Crystal, Space group, Theory, Result
hexagonal KNbS2, P6_3/mmc, r²SCAN, shear modulus 49.5 GPa; Young's modulus 122 GPa; Poisson ratio 0.24; density 4.04 g/cm³; hydrostatic bulk modulus 77.5 GPa; universal anisotropy index 0.11
tetragonal Ba5Ag2In, I4/mcm, r²SCAN, magnetisation 0.015 T; spin polarisation at Fermi level 14 %
monoclinic C6H12N2O8, P2_1/c, r²SCAN+rVV10 shifted to the HSE06 gap, refractive index at 589 nm (at 30° from a) 1.52; refractive index at 589 nm (along b) 1.57; refractive index at 589 nm (at 12° from c) 1.60
triclinic C4H10N16O8, P-1, r²SCAN+rVV10, hole mass (at 10° from the normal to the ab plane) 6.0 m_e; hole mass (at 22° from [110]) 29 m_e; hole mass (at 15° from [1−10]) 41 m_e